crystal & case & method & d_Te–Ga (newly formed bond, final state) [Å] & d_C–P (newly formed bond, final state) [Å] \\
\hline
bare GaP (110) surface & reaction Te(C2H5)2(g) → TeC2H5* + C2H5* (dissociative adsorption; TeC2H5 goes to the Ga atom and C2H5 to the P atom) at two bonded surface atoms (bare Ga and bare P), lateral cell size 1.25 nm² & r²SCAN+rVV10 & 2.58 & 1.86 \\